* clean Ir(111), surface Ir atom (bonded to 9 Ir, and to Si of the adsorbate; 0.1 Å above the adsorbate-free surface's top heavy atom) beside intact adsorbed SiBr4, areal coverage of 0.98 per square nanometer: r2SCAN ΔSCF on r2SCAN+rVV10 geometries (remark: its lab check passed, but had no case like this; at best metastable, as a reacted form is lower) core-level Ir 4f7/2 binding energy (from the Fermi level, calibrated to one measured line) 60.50 eV, core-level Ir 4f7/2 binding-energy shift (relative to the substrate's own line) -0.31 eV, initial-state part of the Ir 4f7/2 shift (relative to the substrate's own line) -0.52 eV, final-state (screening) part of the Ir 4f7/2 shift (relative to the substrate's own line) 0.21 eV